{"formula": "(101)-oriented RhDySi surface", "sg": "Pnma", "xc": "r2SCAN", "work function Φ [eV]": 2.91}
{"formula": "In₂CdS₄", "sg": "Fd3̄m", "xc": "r2SCAN+rVV10", "lowest energy change on exchanging the positions of two dissimilar atoms [eV]": 0.49}
{"formula": "Eu₄LaO₅", "sg": "I4/mmm", "xc": "r2SCAN", "elongation of the equilibrium crystal habit": 1, "flatness of the equilibrium crystal shape": 1, "mean surface energy of the equilibrium morphology [J/m2]": 0.715, "ΔE_f (5 nm particle) [eV atom⁻¹]": -2.928, "Wulff crystal sphericity": 0.84}
{"formula": "AlZnSbTe", "sg": "R3m", "xc": "r2SCAN+rVV10", "calculated density [g/cm³]": 4.94, "decomposition energy (negative if stable) [meV atom⁻¹]": 12, "cohesive energy per atom [eV atom⁻¹]": 3.06}
{"formula": "Al₆Ga₂Co", "sg": "P6̄2m", "case": "interstitial C", "xc": "r2SCAN", "C binding energy (one added atom) [eV]": -1.32, "relaxation volume of one C interstitial [Å3]": 5.1, "ΔM_tot of the cell on adding one C atom [μ_B]": 0.00}
{"formula": "KCu2VSe4", "sg": "Ama2", "xc": "r2SCANh", "calculated energy gap [eV]": 1.65}
{"formula": "(112̄4)-oriented InNiMg surface", "sg": "P6₃/mmc", "case": "non-spin-polarized", "xc": "r2SCAN", "remark": "perhaps lowered by a distortion", "γ_surf [J/m2]": 0.94}
{"formula": "BaFe₂P₂O₈", "sg": "P2₁/c", "xc": "r2SCAN+U", "calculated density [g/cm³]": 4.23, "decomposition energy (negative if stable) [meV atom⁻¹]": 22}
{"formula": "TlZr₃N", "sg": "Pm3̄m", "case": "non-spin-polarized", "xc": "r2SCAN", "calculated density [g/cm³]": 8.90, "cohesive energy per atom [eV atom⁻¹]": 5.63, "electronic density of states at the Fermi level N(E_F) [per eV per atom]": 0.847}
{"formula": "sanbornite (BaSi₂O₅)", "xc": "r2SCAN", "E_ST (hole) [eV]": 1.08, "self-trapped hole level depth [eV]": 2.60, "depth of the self-trapped hole level on O [eV]": 2.60}
{"formula": "Ba3Bi2O8", "sg": "R-3m", "case": "(01-15) surface", "xc": "r2SCAN", "remark": "perhaps lowered by a distortion", "γ_surf [J/m2]": 0.52}
{"formula": "InRu₆Co", "sg": "P4/mmm", "xc": "r2SCAN", "elongation of the equilibrium crystal habit": 1, "flatness of the equilibrium crystal shape": 1.136, "mean surface energy of the equilibrium morphology [J/m2]": 2.01, "ΔE_f (5 nm particle) [eV atom⁻¹]": 0.464, "Wulff crystal sphericity": 0.92}